First-principles data

gaseous [CuF]2, name: copper monofluoride dimer by binary-encounter-Bethe (BEB) theory on G0W0 levels//ωB97X-D3(BJ) (remark: not checked against measurements) → total electron-impact ionization cross section at 10 eV 0.0489 Å², total electron-impact ionization cross section at 12 eV 0.355 Å², total electron-impact ionization cross section at 15 eV 1.32 Å², total electron-impact ionization cross section at 20 eV 3.14 Å², total electron-impact ionization cross section at 30 eV 5.76 Å², total electron-impact ionization cross section at 50 eV 8.51 Å²
gaseous AsMe2(OtBu), name: (tert-butoxy)dimethylarsine by binary-encounter-Bethe (BEB) theory on G0W0 levels//ωB97X-D3(BJ) (remark: not checked against measurements) → total electron-impact ionization cross section at 10 eV 0.285 Å², total electron-impact ionization cross section at 12 eV 1.01 Å², total electron-impact ionization cross section at 15 eV 3.30 Å², total electron-impact ionization cross section at 20 eV 8.83 Å², total electron-impact ionization cross section at 30 eV 16.7 Å², total electron-impact ionization cross section at 50 eV 23.0 Å²
gaseous RhI2, name: rhodium diiodide by binary-encounter-Bethe (BEB) theory on G0W0 levels//ωB97X-D3(BJ) (remark: not checked against measurements; a ground state's spin is unsure) → total electron-impact ionization cross section at 10 eV 0.205 Å², total electron-impact ionization cross section at 12 eV 2.05 Å², total electron-impact ionization cross section at 15 eV 5.26 Å², total electron-impact ionization cross section at 20 eV 9.35 Å², total electron-impact ionization cross section at 30 eV 14.0 Å², total electron-impact ionization cross section at 50 eV 16.8 Å²
gaseous Rh(hfac)(C2H4)2, name: bis(ethylene)(hexafluoroacetylacetonato)rhodium by binary-encounter-Bethe (BEB) theory on G0W0 levels//ωB97X-D3(BJ) (remark: not checked against measurements) → total electron-impact ionization cross section at 10 eV 0.494 Å², total electron-impact ionization cross section at 12 eV 1.76 Å², total electron-impact ionization cross section at 15 eV 4.37 Å², total electron-impact ionization cross section at 20 eV 10.5 Å², total electron-impact ionization cross section at 30 eV 21.4 Å², total electron-impact ionization cross section at 50 eV 31.9 Å²
gaseous EtNH2, name: ethylamine by binary-encounter-Bethe (BEB) theory on G0W0 levels//ωB97X-D3(BJ) (remark: not checked against measurements) → total electron-impact ionization cross section at 10 eV 0.0394 Å², total electron-impact ionization cross section at 12 eV 0.276 Å², total electron-impact ionization cross section at 15 eV 0.954 Å², total electron-impact ionization cross section at 20 eV 2.86 Å², total electron-impact ionization cross section at 30 eV 5.76 Å², total electron-impact ionization cross section at 50 eV 8.22 Å²
gaseous InCl2(NEt2), name: dichloro(diethylamido)indium by binary-encounter-Bethe (BEB) theory on G0W0 levels//ωB97X-D3(BJ) (remark: not checked against measurements) → total electron-impact ionization cross section at 10 eV 0.194 Å², total electron-impact ionization cross section at 12 eV 0.727 Å², total electron-impact ionization cross section at 15 eV 3.52 Å², total electron-impact ionization cross section at 20 eV 9.11 Å², total electron-impact ionization cross section at 30 eV 17.0 Å², total electron-impact ionization cross section at 50 eV 23.4 Å²
gaseous WBr4, name: tungsten tetrabromide by binary-encounter-Bethe (BEB) theory on G0W0 levels//ωB97X-D3(BJ) (remark: not checked against measurements) → total electron-impact ionization cross section at 10 eV 0.368 Å², total electron-impact ionization cross section at 12 eV 1.26 Å², total electron-impact ionization cross section at 15 eV 5.16 Å², total electron-impact ionization cross section at 20 eV 11.0 Å², total electron-impact ionization cross section at 30 eV 17.7 Å², total electron-impact ionization cross section at 50 eV 22.0 Å²
gaseous BMe2(StBu), name: (tert-butanethiolato)dimethylborane by binary-encounter-Bethe (BEB) theory on G0W0 levels//ωB97X-D3(BJ) (remark: not checked against measurements) → total electron-impact ionization cross section at 10 eV 0.122 Å², total electron-impact ionization cross section at 12 eV 0.892 Å², total electron-impact ionization cross section at 15 eV 3.38 Å², total electron-impact ionization cross section at 20 eV 9.13 Å², total electron-impact ionization cross section at 30 eV 17.2 Å², total electron-impact ionization cross section at 50 eV 23.3 Å²
gaseous Rh(OMe)3, name: trimethoxorhodium by binary-encounter-Bethe (BEB) theory on G0W0 levels//ωB97X-D3(BJ) (remark: not checked against measurements) → total electron-impact ionization cross section at 10 eV 0.331 Å², total electron-impact ionization cross section at 12 eV 1.20 Å², total electron-impact ionization cross section at 15 eV 3.19 Å², total electron-impact ionization cross section at 20 eV 7.49 Å², total electron-impact ionization cross section at 30 eV 13.8 Å², total electron-impact ionization cross section at 50 eV 19.4 Å²
gaseous SiCl3(hmds), name: (bis(trimethylsilyl)amino)trichlorosilane by binary-encounter-Bethe (BEB) theory on Hartree-Fock orbitals with an ωB97M-V threshold (remark: not checked against measurements) → total electron-impact ionization cross section at 10 eV 0.0864 Å², total electron-impact ionization cross section at 12 eV 0.409 Å², total electron-impact ionization cross section at 15 eV 3.05 Å², total electron-impact ionization cross section at 20 eV 11.4 Å², total electron-impact ionization cross section at 30 eV 23.6 Å², total electron-impact ionization cross section at 50 eV 33.6 Å²
gaseous RuOBr, name: bromooxoruthenium by binary-encounter-Bethe (BEB) theory on Hartree-Fock orbitals with an ωB97M-V threshold (remark: not checked against measurements; its ionization threshold is unsure; a ground state's spin is unsure) → total electron-impact ionization cross section at 10 eV 0.0705 Å², total electron-impact ionization cross section at 12 eV 0.630 Å²
gaseous SiH(SH), name: hydrido(sulfanyl)silicon by binary-encounter-Bethe (BEB) theory on G0W0 levels//ωB97X-D3(BJ) (remark: not checked against measurements) → total electron-impact ionization cross section at 10 eV 0.169 Å², total electron-impact ionization cross section at 12 eV 0.854 Å², total electron-impact ionization cross section at 15 eV 2.34 Å², total electron-impact ionization cross section at 20 eV 4.56 Å², total electron-impact ionization cross section at 30 eV 7.16 Å², total electron-impact ionization cross section at 50 eV 8.60 Å²
gaseous Co(O)H2, name: dihydridooxocobalt by binary-encounter-Bethe (BEB) theory on G0W0 levels//ωB97X-D3(BJ) (remark: not checked against measurements; a species has a lower, rearranged form) → total electron-impact ionization cross section at 10 eV 0.00599 Å², total electron-impact ionization cross section at 12 eV 0.157 Å², total electron-impact ionization cross section at 15 eV 0.741 Å², total electron-impact ionization cross section at 20 eV 1.93 Å², total electron-impact ionization cross section at 30 eV 3.57 Å², total electron-impact ionization cross section at 50 eV 5.18 Å²
gaseous SiMe3(dmae), name: (2-dimethylaminoethoxy)trimethylsilane by binary-encounter-Bethe (BEB) theory on G0W0 levels//ωB97X-D3(BJ) (remark: not checked against measurements) → total electron-impact ionization cross section at 10 eV 0.208 Å², total electron-impact ionization cross section at 12 eV 1.02 Å², total electron-impact ionization cross section at 15 eV 3.60 Å², total electron-impact ionization cross section at 20 eV 10.1 Å², total electron-impact ionization cross section at 30 eV 19.6 Å², total electron-impact ionization cross section at 50 eV 27.3 Å²
gaseous SiF3(hmds), name: (bis(trimethylsilyl)amino)trifluorosilane by binary-encounter-Bethe (BEB) theory on Hartree-Fock orbitals with an ωB97M-V threshold (remark: not checked against measurements) → total electron-impact ionization cross section at 10 eV 0.0515 Å², total electron-impact ionization cross section at 12 eV 0.342 Å², total electron-impact ionization cross section at 15 eV 1.87 Å², total electron-impact ionization cross section at 20 eV 7.61 Å², total electron-impact ionization cross section at 30 eV 17.2 Å², total electron-impact ionization cross section at 50 eV 25.8 Å²
gaseous MgCp(iPr), name: (cyclopentadienyl)(isopropyl)magnesium by binary-encounter-Bethe (BEB) theory on G0W0 levels//ωB97X-D3(BJ) (remark: not checked against measurements) → total electron-impact ionization cross section at 10 eV 0.809 Å², total electron-impact ionization cross section at 12 eV 2.10 Å², total electron-impact ionization cross section at 15 eV 4.90 Å², total electron-impact ionization cross section at 20 eV 10.4 Å², total electron-impact ionization cross section at 30 eV 18.0 Å², total electron-impact ionization cross section at 50 eV 23.6 Å²
gaseous AuMe, name: methylgold by binary-encounter-Bethe (BEB) theory on G0W0 levels//ωB97X-D3(BJ) (remark: not checked against measurements) → total electron-impact ionization cross section at 10 eV 0.124 Å², total electron-impact ionization cross section at 12 eV 0.771 Å², total electron-impact ionization cross section at 15 eV 2.23 Å², total electron-impact ionization cross section at 20 eV 4.68 Å², total electron-impact ionization cross section at 30 eV 7.78 Å², total electron-impact ionization cross section at 50 eV 10.1 Å²
gaseous CdS, name: cadmium monosulfide by binary-encounter-Bethe (BEB) theory on G0W0 levels//ωB97X-D3(BJ) (remark: not checked against measurements) → total electron-impact ionization cross section at 10 eV 1.04 Å², total electron-impact ionization cross section at 12 eV 2.40 Å², total electron-impact ionization cross section at 15 eV 4.12 Å², total electron-impact ionization cross section at 20 eV 6.07 Å², total electron-impact ionization cross section at 30 eV 8.61 Å², total electron-impact ionization cross section at 50 eV 10.1 Å²
gaseous BBr3(py), name: tribromo(pyridine)boron by binary-encounter-Bethe (BEB) theory on G0W0 levels//ωB97X-D3(BJ) (remark: not checked against measurements) → total electron-impact ionization cross section at 10 eV 0.298 Å², total electron-impact ionization cross section at 12 eV 2.41 Å², total electron-impact ionization cross section at 15 eV 6.46 Å², total electron-impact ionization cross section at 20 eV 12.8 Å², total electron-impact ionization cross section at 30 eV 21.3 Å², total electron-impact ionization cross section at 50 eV 27.6 Å²
gaseous SbCl3(PMe3), name: trichloro(trimethylphosphine)antimony by binary-encounter-Bethe (BEB) theory on Hartree-Fock orbitals with an ωB97M-V threshold (remark: not checked against measurements) → total electron-impact ionization cross section at 10 eV 0.265 Å², total electron-impact ionization cross section at 12 eV 0.905 Å², total electron-impact ionization cross section at 15 eV 3.79 Å², total electron-impact ionization cross section at 20 eV 9.57 Å², total electron-impact ionization cross section at 30 eV 17.7 Å², total electron-impact ionization cross section at 50 eV 24.1 Å²
gaseous SnMe2F, name: fluorodimethyltin by binary-encounter-Bethe (BEB) theory on G0W0 levels//ωB97X-D3(BJ) (remark: not checked against measurements) → total electron-impact ionization cross section at 10 eV 0.211 Å², total electron-impact ionization cross section at 12 eV 0.625 Å², total electron-impact ionization cross section at 15 eV 1.60 Å², total electron-impact ionization cross section at 20 eV 4.28 Å², total electron-impact ionization cross section at 30 eV 7.97 Å², total electron-impact ionization cross section at 50 eV 10.9 Å²
gaseous Si(NH2)(NMe2), name: amido(dimethylamido)silicon by binary-encounter-Bethe (BEB) theory on G0W0 levels//ωB97X-D3(BJ) (remark: not checked against measurements) → total electron-impact ionization cross section at 10 eV 0.509 Å², total electron-impact ionization cross section at 12 eV 1.44 Å², total electron-impact ionization cross section at 15 eV 3.05 Å², total electron-impact ionization cross section at 20 eV 6.30 Å², total electron-impact ionization cross section at 30 eV 10.9 Å², total electron-impact ionization cross section at 50 eV 14.4 Å²
gaseous SeCl(NiPr2), name: chloro(diisopropylamido)selenium by binary-encounter-Bethe (BEB) theory on G0W0 levels//ωB97X-D3(BJ) (remark: not checked against measurements) → total electron-impact ionization cross section at 10 eV 0.452 Å², total electron-impact ionization cross section at 12 eV 1.38 Å², total electron-impact ionization cross section at 15 eV 4.37 Å², total electron-impact ionization cross section at 20 eV 10.7 Å², total electron-impact ionization cross section at 30 eV 19.7 Å², total electron-impact ionization cross section at 50 eV 26.6 Å²
gaseous MoMeF2, name: difluoro(methyl)molybdenum by binary-encounter-Bethe (BEB) theory on G0W0 levels//ωB97X-D3(BJ) (remark: not checked against measurements) → total electron-impact ionization cross section at 10 eV 0.135 Å², total electron-impact ionization cross section at 12 eV 0.550 Å², total electron-impact ionization cross section at 15 eV 1.36 Å², total electron-impact ionization cross section at 20 eV 3.58 Å², total electron-impact ionization cross section at 30 eV 6.78 Å², total electron-impact ionization cross section at 50 eV 9.61 Å²